Calculations on bromine(I) chloride (BrCl) (Cmcm) with rev-vdW-DF2 yield an effective mass of electrons of 1.53 m0.
With MS-B86bl, we obtain for SrCuGa$_{2}$Al (I$\bar{4}$m2) an electronic density of states near the Fermi level (within about 0.2 eV) of 0.343 states/eV per atom.
Calculations on an Al atom occupying an Au lattice site in Y$_{7}$Au$_{2}$Te$_{2}$ (Imm2) (on 1 of 6 sublattice sites) with HSE06 hybrid DFT yield an electronic density of states near the Fermi level (within about 0.4 eV) of 0.683 states/eV per atom.
With vdW-DF2, we obtain for the (11-20) surface of AcCuF6 (R-3m) (10.7 Å film) a max. atomic spin moment m$_{s}$ of 1.099 μ_B.
With r²SCAN+rVV10, we obtain for a Cu atom occupying a Fe lattice site in FeAlGe (P4$_{2}$/mmc) (on 1 of 8 sublattice sites) an electronic density of states near the Fermi level (within about 0.4 eV) of 0.523 states/eV per atom.
With r2SCAN meta-GGA, we obtain for Hf$_{2}$CoGe$_{2}$ (P4/mbm) a formation energy per atom of -0.6 eV per atom.
Calculations on NiAuAgIn$_{2}$(11$\bar{2}$0) surface (P3m1) (slab thickness = 4.4 Å) with r2SCAN meta-GGA yield a work function Φ of 4.4 eV.
Calculations on a neutral vanadium vacancy defect (8-fold site) in V$_{8}$Ni (I4/mmm) (27-atom supercell, V-rich conditions) with r2SCAN meta-GGA yield an energy of formation of 2.9 eV.
Calculations on a Pb atom occupying a Cu lattice site in copper zinc tin sulphide (Cu$_{2}$ZnSnS$_{4}$) (I$\bar{4}$2m) (on 1 of 10 sublattice sites) with r2SCAN meta-GGA yield a calculated largest energy gap near the Fermi level of 0.268 eV and a calculated occupied-unoccupied gap of 0.000 eV.
With HSE06 hybrid DFT, we obtain for HfTi$_{3}$C$_{2}$As$_{2}$ (P3m1) (remark: doubtful: it includes the strain energy of another functional's geometry) a formation energy per atom of -1.0 eV per atom.
Calculations on an isolated sheet of Zr$_{2}$Sn$_{2}$S$_{7}$Se (Pm) (1 monolayer) with r²SCAN+D3(BJ) yield a VBM depth below vacuum of 6.8 eV.
With HLE17, we obtain for a Hf atom occupying a Ba lattice site in Ruddlesden-Popper Ba$_{2}$ZrO$_{4}$ (on 1 of 10 sublattice sites) (remark: doubtful: the moment doesn't fit the electron count, so bands are partly filled on this k-mesh) a total spin magnetic moment of the cell of 0.889 μ_B and a max. atomic spin moment m$_{s}$ of 0.240 μ_B.
Calculations on Ba$_{2}$SrAu$_{6}$ (P6/mmm) with PET-OMAD-S (machine-learned potential) yield a G$_{VRH}$ of 17.39 GPa, an isotropic Young's modulus in the Voigt–Reuss–Hill (VRH) scheme of 46.86 GPa, a single-crystal elastic constant C11 of 101.2 GPa, a single-crystal elastic constant C12 of 71.00 GPa, a single-crystal elastic constant C13 of 33.46 GPa and a single-crystal elastic constant C33 of 46.70 GPa.
Calculations on a Ti atom occupying a vanadium lattice site in VIr$_{2}$Co (P4/mmm) (on 1 of 8 sublattice sites) with r2SCAN meta-GGA yield a lattice parameter along the a axis of 3.769 Å, a c-axis lattice parameter of 3.620 Å, an average distance from the dopant site to its 12 nearest neighbors of 2.659 Å and an atomic volume change ΔΩ/Ω$_{0}$ of 0.478 %.
With rVV10, we obtain for Hf4S3Se4Te (P3m1) a single-crystal elastic constant C33 of 42.56 GPa, a single-crystal elastic constant C44 of 10.41 GPa and a Poisson's ratio (Hill) of 0.240.
Calculations on a (001) slab of nickel tungsten oxide (NiWO$_{4}$) (P2$_{1}$/c) (slab thickness = 10.0 Å) with HSEsol yield a max. atomic spin moment m$_{s}$ of 1.716 μ_B.
With PET-OMAD-S (machine-learned potential), we obtain for MoPt$_{2}$SiGe$_{2}$ (Pmc2$_{1}$) a G$_{VRH}$ of 80.80 GPa, an isotropic Young's modulus in the Voigt–Reuss–Hill (VRH) scheme of 211.2 GPa, a Poisson's ratio (Hill) of 0.307, a longitudinal acoustic velocity (polycrystalline average) of 4.933 km s⁻¹, a transverse elastic wave velocity in the polycrystal of 2.604 km s⁻¹ and an elastic Debye temperature θ$_{D}$ of 349.0 K.
With r²SCAN+D3(BJ), we obtain for V$_{2}$Se$_{3}$SH$_{2}$ (Pm) a mass density of 5.349 g/cm³, an average distance from each atom to its closest neighbor of 2.154 Å, a lattice parameter along the a axis of 5.558 Å, a lattice constant b of 3.210 Å, a c-axis lattice parameter of 6.744 Å and a conventional unit cell angle β of 105.8 °.
Calculations on SrTlO$_{2}$Br (P2$_{1}$/m) with PBEsol+D3(BJ) yield a calculated E$_{g}$ of 2.0 eV.
Calculations on a neutral Sb vacancy defect (site 3 of 3) in Ga$_{6}$AlSb$_{7}$ (R3) (28-atom supercell, elemental reference states) with optB88-vdW (remark: doubtful: it includes the strain energy of another functional's geometry) yield an energy of formation of 2.5 eV.
With optB88-vdW, we obtain for an As atom occupying a Bi lattice site in tetragonal scheelite bismuth vanadium tetraoxide (I4$_{1}$/a) (on 1 of 4 sublattice sites) a calculated largest energy gap near the Fermi level of 2.313 eV and a calculated occupied-unoccupied gap of 2.313 eV.
Calculations on a neutral Ni vacancy defect in NiIn$_{5}$ (I4/mcm) (24-atom supercell, In-rich conditions) with DFT-LDA (remark: doubtful: it includes the strain energy of another functional's geometry) yield an energy of formation of 0.4 eV.
With DFT (PBEsol), we obtain for a Bi atom occupying a Pb lattice site (site 1 of 3) in Pb$_{5}$SnTe$_{6}$ (P$\bar{3}$m1) (on 1 of 15 sublattice sites) (remark: doubtful) a substitution energy E$_{sub}$ of 0.8 eV.
With r²SCANh, we obtain for a Rb atom occupying a Cs lattice site in CsKMgPb (P2$_{1}$/m) (with 12.5% rubidium) a calculated largest energy gap near the Fermi level of 0.612 eV and a calculated occupied-unoccupied gap of 0.612 eV.
With r²SCAN+rVV10, we obtain for Y$_{2}$FeIrGa$_{4}$ (Amm2) (remark: not the ground state) an electronic density of states near the Fermi level (within about 0.4 eV) of 0.516 states/eV per atom, a spin polarisation near the Fermi level of -23.18 % and a max. atomic spin moment m$_{s}$ of 2.683 μ_B.
With r²SCAN+rVV10, we obtain for Fe2HfF8 (I-42m) an average volume per atom of 12 A^3/atom.
With DFT (PBEsol), we obtain for strontium fluorotitanate (SrTiF$_{6}$) (Fm$\bar{3}$m) a formation energy per atom of -3.7 eV per atom.
With rev-vdW-DF2, we obtain for a two-dimensional crystal of ReW<sub>2</sub>S<sub>6</sub> (Cm, No. 8) (1 layer) an electronic density of states near the Fermi level (within about 0.2 eV) of 0.518 states/eV per atom.
Calculations on Pd$_{4}$Cu$_{3}$Ga$_{2}$ (P$\bar{3}$m1) with PET-OMat-S (machine-learned potential) yield a lowest zone-center optical phonon frequency (negative if imaginary) of 70.16 cm^-1.
With DFT-LDA, we obtain for the neutral H interstitial in CaCr$_{2}$Se$_{4}$ (P2/m) (calculated in a cell of 28 atoms) (remark: doubtful: the moment doesn't fit the electron count, so bands are partly filled on this k-mesh) a calculated largest energy gap near the Fermi level of 0.277 eV and a calculated occupied-unoccupied gap of 0.000 eV.
Calculations on a neutral P vacancy defect in Sc$_{4}$PS$_{4}$ (I4/m) (36-atom supercell, elemental reference states) with DFT (PBEsol) yield an energy of formation of 2.5 eV.
Calculations on a N atom occupying a S lattice site (site 2 of 5) in Hf$_{2}$TaS$_{5}$Te (P1) (on 1 of 20 sublattice sites) with r²SCAN+rVV10 (remark: doubtful: the cells may differ in a second way, such as a distortion that only some of them made, so their differences needn't come from the stated change) yield an electronic density of states near the Fermi level (within about 0.4 eV) of 0.195 states/eV per atom.